Simulation summary

Task: estimate the DFT-r2SCAN result for Sc₈P₃OS₃ [R-3m].
Answer: width of hyperbolic range 0.00 eV and mean interband ε2 from 800 to 2500 nm 25

Task: estimate the DFT-r2SCAN result for Ba₃Pd₄Al₂ [C2/m].
Answer: width of hyperbolic range 0.00 eV and mean interband ε2 from 800 to 2500 nm 34

Q: What does DFT-r2SCAN give for Nb₂NiAu [P4/mmm]?
A: The width of hyperbolic range is 0.00 eV and the mean interband ε2 from 800 to 2500 nm is 42.

Q: What does DFT-r2SCAN give for LaAu₂Ga₃ [C2/m]?
A: The width of hyperbolic range is 0.00 eV and the mean interband ε2 from 800 to 2500 nm is 42.

Task: estimate the DFT-r2SCAN result for Ta₃Nb₂Au [P4/mmm].
Answer: width of hyperbolic range 0.00 eV and mean interband ε2 from 800 to 2500 nm 56

Task: estimate the DFT-r2SCAN result for Mg₅NiAg₄ [P4/mmm].
Answer: width of hyperbolic range 0.00 eV and mean interband ε2 from 800 to 2500 nm 21

Q: What does DFT-r2SCAN give for Y2PdGa [P21/m]?
A: The width of hyperbolic range is 0.00 eV and the mean interband ε2 from 800 to 2500 nm is 40.

Task: estimate the DFT-r2SCAN result for Ta₃W₂Rh [P4/mmm].
Answer: width of hyperbolic range 0.00 eV and mean interband ε2 from 800 to 2500 nm 52